DFT results

With r²SCAN+rVV10, we obtain for the band of the O-H stretch of hydrogen-bonded OH bonded to Mo and Si (one mode per cell) at the reacting site before the step O-H* + O-MoCl4* → (O)2MoCl3* + HCl (earlier: MoCl5 binds at O-H and loses Cl as HCl) on amorphous SiO₂ with 4.1 OH/nm² (1.5 nm² cell) (remark: one small patch, and a learned potential made the glass) an average interatomic distance in the bonds that stretch of 0.990 Å, a Cartesian IFC between the bonded atoms in the bond direction of 37.1 eV/Å² and a H-bond length d(H···O) of 1.80 Å.
Calculations on the band of the Si-H stretch of SiH bonded to C and two Cl (one mode per cell) at the reacting site after the step SiH2Cl2(g) → SiHCl2* + H* (at the two atoms of one dimer (bare Si and bare C)) on adsorbate-free Si(001)-(2x1) (2.4 nm² cell) with GGA-PBEsol (remark: the product may have lower forms) yield an average interatomic distance in the bonds that stretch of 1.495 Å.